DFT results

| Compound | Space group | System | Functional | Remark | Result | experiment |
|---|---|---|---|---|---|---|
| TiO$_{2}$(B) | C2/m, no. 12 | (001) facet, 12.5 Å film | DFT-PBEsol | - | electron affinity 4.44 eV | TiO2 (phase not stated): electron affinity = 3.9 eV |
| Ge2SbInS5 | P3m1 | sheet, 2 layers | HSE06@PBE | doubtful | ionization potential 5.41 eV | - |